dielectric-dependent r2SCAN hybrid on r2SCAN geometries run on Si (Fd-3m, cubic), Ti substituting for Si at an undissociated screw dislocation, Burgers vector 1/2⟨110⟩, line along ⟨110⟩, core structure: glide set, reconstructed with a double period, one defect per 15.4 Å of line (remark: the same calculation in r2SCAN missed its lab check) finished: binding energy to the dislocation in charge state 0 (positive = attractive) = 1.29 eV
r2SCAN+rVV10 run on (101)-oriented alpha-cristobalite SiO2 with 4.9 Q3 Si-OH surface sites per nm², band of the Si-O stretch of O bonded to Hf and Si (mixed with the Hf-O stretch of O bonded to Hf and Si; one mode per cell) at the reacting site before the step Hf-O-H* + SiMe3(NMe2) → Hf-O-SiMe3* + HNMe2 (earlier: HfCl4 binds at O-H and loses Cl as HCl, then H2O replaces the grafted group's Cl with OH, releasing HCl (three times)), A_cell = 1.6 nm² (remark: such values missed their lab check in r2SCAN+rVV10) finished: harmonic frequency = 1050 cm^-1, harmonic wavenumber after deuteration (H → D) = 1046 cm^-1
GGA-PBEsol run on HfO2(-111) (monoclinic, hydroxylated, terminal OH 2.3/nm², bridging OH 2.3/nm²), band of the O-H stretch of OH bonded to Hf (one mode per cell) at the reacting site before the step O-H* + TaCl5 → O-TaCl4* + HCl, A_cell = 1.3 nm² finished: average interatomic distance in the bonds that stretch = 0.972 angstrom
RPBE//r2SCAN+rVV10 run on I-covered Ru(0001) at a coverage of 4.0 I atoms/nm², starting from the clean surface, removal of one surface atom as Ru(g), A = 0.76 nm² per surface cell (remark: not checked against measurements; an upper bound) finished: E_rem, lowest value among the sites found, any ligands sourced from the surface = 7.26 eV
r2SCAN+rVV10 on rev-vdW-DF2 geometries run on bare monoclinic ZrO2(-111), ordered monolayer of the amine C10H6F17N (R-NH2 → RNH2*, R = 1H,1H,2H,2H-perfluorodecyl), 2.25 molecules per nm², 1 per cell (remark: not checked against measurements) finished: reaction energy per molecule relative to the uncoated surface and gas-phase molecules (negative = favorable) = -2.27 eV
r²SCAN run on theta-Al2O3 (C2/m), Mg on Al's site next to N on O's site, in its lowest form at each charge (remark: the pair may not be bound; the supercell may bias an open shell's anisotropy; not checked against measurements) finished: lowest principal elastic dipole moment at charge -1 and EF = Ev (positive sign: defect expands the lattice) = 6.2 eV, second-largest principal value of the elastic dipole tensor Pij at q = -1 with the Fermi level at the valence band edge (positive sign for expansion) = 9.8 eV, maximum eigenvalue of the elastic dipole tensor Pij for q = -1 and EF = E_VBM (positive = expansive) = 13.2 eV
rev-vdW-DF2 run on Al(CH3CH(CH2)CH3)3Cl* → Al(CH3CH(CH2)CH3)2Cl* + CH3CH(CH2)CH3* on the Al-terminated D0₂₃ ZrAl3(110) surface (remark: the barrier may be too low, as DFT didn't follow the whole path) finished: r(Al···C) of the scissile bond in the transition structure = 4.77 angstrom, absolute value of the transition-state imaginary frequency, frozen slab = 37 cm^-1, transition-state net Bader charge of the adsorbate = -0.97 e, ZPE correction to the forward barrier = -0.03 eV
LC-ωPBE-D3(BJ)/SMD//B3LYP-D4 run on reaction Si(SiH3)F2-SiH3 + H2O (Si-Si cleavage, aqueous, Si cluster model), model with 4 extra explicit waters, reacting associatively in pure water (remark: this method missed its lab check; the change with temperature is unreliable) finished: base-10 logarithm of the per-bond Eyring rate (s⁻¹) in neat water at 80 °C = -1.9, base-10 logarithm of the per-bond Eyring rate (s⁻¹) in neat water at 160 °C = -1.0
r²SCAN run on hafnium boride HfB2 (P6/mmm, hexagonal), H bound to the Hf vacancy, H coordinated by 1 B finished: minimum H-B distance = 1.34 angstrom, separation between H and the nearest non-vacant B site of the ideal lattice = 1.39 angstrom, H displacement from the center of the nearest Hf vacancy = 1.5 angstrom
r²SCAN run on wurtzite GaN (P63mc, hexagonal), Be(i)–Mn(Ga) pair, charge +2, Cs symmetry, local vibrational mode: the 6th highest of 7, in a phonon gap (remark: its lab check passed, but had no case like this) finished: harmonic vibrational frequency = 465 cm^-1
HSE run on diamond-cubic Ge (Fd-3m, cubic), N(Ge)–B(Ge) pair, overall spin moment 0 μB when the defect charge is 0, 1 μB when it is -1 (remark: the pair isn't bound at some charges; such energies were too low in their lab check) finished: vertical photoluminescence energy for electron capture at charge 0 = 0.13 eV, vertical photoionization energy for electron emission from charge state -1 = 0.27 eV, vertical transition energy for radiative hole capture, initial charge state -1 = 0.52 eV, Franck-Condon photoionization energy for hole release from charge 0 = 0.66 eV
r2SCAN on HSE06 geometries run on zircon (ZrSiO4), Va(O)–N(O) pair, charge 0, spin 1/2, about Cs symmetry, nucleus: N with 1 Si at 1.64 Å and 2 Zr at 2.11 to 2.12 Å, part of the defect, 1.64 Å from the atom with the most spin (remark: this charge is never the stable one; in a test radical the isotropic part was over 25% off the all-electron value) finished: ¹⁴N Fermi contact hyperfine constant = 17.5 MHz, ¹⁴N anisotropic hyperfine constant b (A∥ = a + 2b) = 6.47 MHz